Computed values

HSE06 run on 4H-silicon carbide, Ti-Si pair (Ti_Si–Si_C), 4H polytype, charge +1, spin 1/2, on the quasi-cubic site of C and the quasi-cubic site of Si, about C3v symmetry finished: sum of C atomic spin populations = 0.29 electrons, sum of Si atomic spin populations = 0.50 electrons, sum of Ti atomic spin populations = 0.21 electrons